{"compound": "the reaction Al(CH3)2* + ZrF4* → Al(CH3)2F* + ZrF3* on Al-terminated D023-ZrAl3(110)", "method": "rev-vdW-DF2", "remark": "the saddle has no imaginary mode on a rigid slab", "transition-state Zr–F bond length for the bond being broken [angstrom]": 3.20, "Al-F separation at the saddle point for the nascent bond [angstrom]": 1.93, "net charge on the adsorbate at the saddle point (Bader partitioning) [e]": -1.35, "zero-point vibrational energy correction to the forward reaction barrier [eV]": -0.01}